compound, space group, method, bandgap shift ΔEg due to zero-point motion [meV], band gap renormalization at room temperature relative to the static lattice [meV], bandgap temperature coefficient dE_g/dT at room temperature [meV/K]
NaZrReH6, F-43m, "PBEsol's harmonic phonons, and in part a learned potential's expansion of a structure that it relaxed and DFT didn't", -425, -594, -1.052